DFT results

SiH3(NMe2) adsorbed on graphite(0001), intact molecule, surface coverage 0.77 nm^-2
functional: r2SCAN+rVV10
shortest adsorbate-surface Si(ads)···C(surf) contact (non-bonded): 3.48 Å